hybrid DFT (HSE06) gives a neutral platinum-on-rhodium antisite defect (PtRh) in Ir-Rh-Pt compound Ir$_2$RhPt (P4/mmm, #123) (pure-element reservoirs, 32-atom supercell) (remark: doubtful: it includes the strain energy of another functional's geometry) a formation energy E$_f$ of 0.24 eV.